Simulation summary

compound  symmetry  functional  result
LiMo6Cl13  P-1  r2SCAN+U shifted to the HSE06 gap  refractive index at 589 nm for light polarized at 46° to a 2.38; index of refraction at 35° to the b-axis for a wavelength of 589 nm 2.40; refractive index at 589 nm at 42° to the c axis 2.41
rubidium lead bromide RbPb2Br5  I4/mcm  r2SCAN shifted to the HSE06 gap with spin–orbit coupling  ordinary index n_o at 589 nm (E ⊥ c) 2.39; refractive index for 589 nm light polarised parallel to the c-axis 2.30
As2 Cs2 H2 O7  C2/c  r2SCAN shifted to the HSE06 gap  refractive index (589 nm, nearly ⊥ bc plane) 1.60; index of refraction for b-polarized light (589 nm) 1.64; refractive index at 589 nm at 9° to the c axis 1.65
Mg2 S4 Te1  Fdd2  r2SCAN shifted to the HSE06 gap  index of refraction for a-polarized light (589 nm) 4.46; index of refraction for b-polarized light (589 nm) 4.62; refractive index for 589 nm light polarised parallel to the c-axis 3.33
Al2 Ba1 O7 Sb2  R32  r2SCAN shifted to the HSE06 gap  ordinary index n_o at 589 nm (E ⊥ c) 1.89; refractive index for 589 nm light polarised parallel to the c-axis 1.79
Cs2 Ge1 O12 Te3  R-3m  r2SCAN shifted to the HSE06 gap  ordinary index n_o at 589 nm (E ⊥ c) 1.92; refractive index for 589 nm light polarised parallel to the c-axis 1.97
holmium iridium fluoride HoIrF7  P2_1  r2SCAN shifted to the HSE06 gap  refractive index (589 nm, nearly ⊥ bc plane) 1.82; index of refraction for b-polarized light (589 nm) 1.85; refractive index at 589 nm at 6° to the c axis 2.05
Se2 Tb2 Te1  Immm  r2SCAN+rVV10 shifted to the HSE06 gap  index of refraction for a-polarized light (589 nm) 3.12; index of refraction for b-polarized light (589 nm) 2.78; refractive index for 589 nm light polarised parallel to the c-axis 2.97